Simulation summary

Crystal & System & Theory & Remark & Integrated IR absorption intensity per cell, summed over both in-plane polarisations [km/mol] \\
\hline
α-cristobalite SiO$_{2}$(101) surface with 4.9 single silanol groups per nm² & band of the O-H stretch of hydrogen-bonded OH bonded to Hf and Si (one mode per cell) at the reacting site before the step O-HfCl3* + tBuOH → O-HfCl2(OtBu)* + HCl (earlier: HfCl4 binds at O-H and loses Cl as HCl), computational cell 1.6 nm² in area & PBEsol & not checked against measurements; rough, from few k-points & 920 \\